| formula | space group | theory | result |
|---|---|---|---|
| C20H28Cl2CoN8O12 | P-1 | r2SCAN+rVV10 | electron density of states mass 10 m_e; effective density of conduction states at 300 K 8e+20 per cm³; distance to the next conduction band of its spin 0.60 eV; distance to the conduction bottom of the other spin 0.60 eV; hole density of states mass 17 m_e; effective density of valence states at 300 K 1.8e+21 per cm³ |
| NaNbO12P3Sc | R3c | DFT (r2SCAN) | electron density of states mass 12 m_e; effective density of conduction states at 300 K 9.8e+20 per cm³; distance to the next conduction band 0.00 eV; hole mass 2.9 m_e; hole density of states mass 3.0 m_e; effective density of valence states at 300 K 1.3e+20 per cm³ |
| AmO6U2 | P2 | r2SCAN+U | electron density of states mass 5.3 m_e; effective density of conduction states at 300 K 3.1e+20 per cm³; distance to the next conduction band of its spin 0.00 eV; distance to the conduction bottom of the other spin 0.77 eV; hole mass 4.6 m_e; hole density of states mass 2.5 m_e |
| HgNa2Se4Zr | P2/m | r2SCAN+rVV10 | electron density of states mass 1.5 m_e; effective density of conduction states at 300 K 4.6e+19 per cm³; distance to the next conduction band 0.48 eV; hole mass 0.52 m_e; hole density of states mass 1.1 m_e; effective density of valence states at 300 K 3.1e+19 per cm³ |
| Cs2I4Sr | C2/m | r2SCAN+rVV10 | electron density of states mass 0.69 m_e; effective density of conduction states at 300 K 1.4e+19 per cm³; distance to the next conduction band 1.11 eV; hole mass 1.1 m_e; hole density of states mass 1.3 m_e; effective density of valence states at 300 K 3.8e+19 per cm³ |
| AgBr4KZn | P21/m | r2SCAN+rVV10 | electron density of states mass 0.32 m_e; effective density of conduction states at 300 K 4.6e+18 per cm³; distance to the next conduction band 1.06 eV; hole mass 2.3 m_e; hole density of states mass 6.2 m_e; effective density of valence states at 300 K 3.8e+20 per cm³ |
| F9MoSn3 | Cc | r2SCAN+U | electron density of states mass 2.8 m_e; effective density of conduction states at 300 K 1.2e+20 per cm³; distance to the next conduction band of its spin 0.00 eV; distance to the conduction bottom of the other spin 0.00 eV; hole mass 10 m_e; hole density of states mass 6.8 m_e |
| beta-dipotassium carbonate | C2/c | DFT (r2SCAN) | electron density of states mass 0.60 m_e; effective density of conduction states at 300 K 1.2e+19 per cm³; distance to the next conduction band 1.55 eV; hole mass 6.3 m_e; hole density of states mass 10 m_e; effective density of valence states at 300 K 8.3e+20 per cm³ |
| Sb3AsS6 | P21/m | r2SCAN+rVV10 | electron density of states mass 1.1 m_e; effective density of conduction states at 300 K 2.9e+19 per cm³; distance to the next conduction band 0.14 eV; hole mass 1.4 m_e; hole density of states mass 2.4 m_e; effective density of valence states at 300 K 9.2e+19 per cm³ |
| Cu3O6V | Cmc21 | DFT (r2SCAN) | electron density of states mass 8.5 m_e; effective density of conduction states at 300 K 6.2e+20 per cm³; distance to the next conduction band of its spin 0.00 eV; hole mass 4.4 m_e; hole density of states mass 4.2 m_e; effective density of valence states at 300 K 2.2e+20 per cm³ |
| CeMn2O8U | I-4 | r2SCAN+U | electron density of states mass 6.5 m_e; effective density of conduction states at 300 K 4.2e+20 per cm³; distance to the next conduction band of its spin 0.25 eV; distance to the conduction bottom of the other spin 0.82 eV; hole mass 2.5 m_e; hole density of states mass 3.1 m_e |
| SeI3 | C2/m | r2SCAN+rVV10 | electron density of states mass 1.6 m_e; effective density of conduction states at 300 K 5.3e+19 per cm³; distance to the next conduction band 0.20 eV; hole mass 0.47 m_e; hole density of states mass 1.7 m_e; effective density of valence states at 300 K 5.7e+19 per cm³ |